r2SCAN meta-GGA predicts that CdCs₂F₆Hg (Fm-3m, no. 225) has an energy of formation of -2.46 eV per atom.
r2SCAN meta-GGA predicts that CeCoH₂Sn (P6₃/mmc, no. 194) has a volume of 14.1 Å³ per atom.
r2SCAN meta-GGA gives FePd8Au2 (C2/m) a states at Fermi level with spin-orbit coupling of 0.73 per eV per atom.
r2SCAN+rVV10 predicts that Ag₃Ga₃Se₈Si (P-4, no. 81) has a distance to the next valence band of 0.11 eV.
r2SCAN meta-GGA gives Al₂Pt₈Rh (C2/m, no. 12) an interband ε2 (3 eV) of 12 and an interband ε2 (5 eV) of 5.7.
HSE06 hybrid DFT gives Cr₄GaNiSe₈ (F-43m, no. 216) a calculated least direct gap of 0.84 eV.
r2SCAN meta-GGA gives NaErS2 (R-3m) an electron density of states mass of 1.4 m_e, an effective density of conduction states at 300 K of 4.1e+19 per cm³, a distance to the next conduction band of 2.78 eV, a hole mass of 0.94 m_e, a hole density of states mass of 1.9 m_e and an effective density of valence states at 300 K of 6.5e+19 per cm³.
r2SCAN+rVV10 predicts that Sr2MnSbSe5 (Cmc21) has a magnetisation of 0.20 T and a spin polarisation at Fermi level of 71 %.
r2SCAN meta-GGA predicts that C₂Nb₄PSi (P-6m2, no. 187) has a volume of 13.8 Å³ per atom.
r2SCAN meta-GGA predicts that B₂Fe₅GaTi₂ (P4/mbm, no. 127) has a plasma frequency of 3.05 eV, a rms Fermi velocity of 2.50 ×10⁵ m/s, a resistivity times mean free path of 16.0 ×10⁻¹⁶ Ω m², a lowest plasma frequency of 2.03 eV, a highest plasma frequency of 4.43 eV and a resistivity times mean free path along best axis of 8.97 ×10⁻¹⁶ Ω m².
r2SCAN+U+rVV10 predicts that Cl₈CsFe₂Pb (P-1, no. 2) has a mean Bader charge (Cs) of 0.90 e, a mean Bader charge (Pb) of 1.37 e, a mean Bader charge (Fe) of 1.49 e and a mean Bader charge (Cl) of -0.66 e.
r2SCAN meta-GGA predicts that Co₂ScZr (Fm-3m, no. 225) has an absorption of a small sphere in water (400 to 700 nm) of 10 μm²/μm³ and an absorption of a small sphere in water (700 to 1350 nm) of 7.5 μm²/μm³.
r2SCAN+rVV10 gives AgAuSe (Cc) an energy of formation of -0.03 eV per atom.
r2SCAN meta-GGA predicts that Sb₂SiZr (Pm, no. 6) has an energy of formation of -0.43 eV per atom.
r2SCAN meta-GGA predicts that BaIrO3 (P63mc) has a nearest neighbours (Ir–O) of 2.02 Å and a nearest neighbours (Ba–O) of 2.85 Å.
HSE06 hybrid DFT gives Gd₅O₁₂Tc₂ (C2/m, no. 12) a calculated band gap of 1.19 eV.